## FrCsAgInCl6 in F-43m
HSE06 results
remark: doubtful: it includes the strain energy of another functional's geometry
mixing energy relative to Fr2AgInCl6 and Cs2AgInCl6 in the Fm-3m structure: 0.130 meV atom⁻¹